At the r²SCAN level, an O atom (bonded to 1 In and 3 Zn; 2.86 Å from the defect) at an O vacancy holding one H (charge +1; as H on metal; the missing O was bonded to 2 In and 2 Zn; nearest metals Zn at 2.0 Å, Zn at 2.0 Å, In at 2.1 Å, Zn at 3.2 Å and Ga at 3.3 Å) in amorphous InGaZnO4 (cooled at 270 K/ps) (remark: not checked against measurements; a learned potential made the glass; includes a lasting rearrangement of the glass; without the cell's charged background, about 0.2 eV higher per unit of positive charge; with the core hole its sign may differ) shows an initial-state O 1s core-level shift (CLS) from the mean O binding energy in the defect-free film of -0.27 eV and an O 1s binding energy shift in the initial-state approximation, relative to the same atom without the defect of 0.02 eV.